rock-salt lanthanum mononitride | r²SCAN | formation energy: -1.52 eV per atom [measured: formation enthalpy = -71.5 kcal/mol, or -1.55 eV/atom (298 K)]
Li₂RuZnP₂ (P4/nmm) | r²SCAN | formation energy: -0.67 eV per atom
Lu₂TcO₅ (C2/m) | r²SCAN | formation energy: -3.06 eV per atom
ScCu₄Si (F4̄3m) | r²SCAN | formation energy: -0.12 eV per atom
Zr2TiAl (Fm-3m) | GGA-PBE | formation energy: -0.17 eV per atom
KFe₂F₇ (Immm) | GGA-PBE | formation energy: -2.36 eV per atom
Cr₂Te₂I (Pnma) | r²SCAN+rVV10 | formation energy: -0.44 eV per atom
YCoH₃ (Cmcm) | GGA-PBE | formation energy: -0.48 eV per atom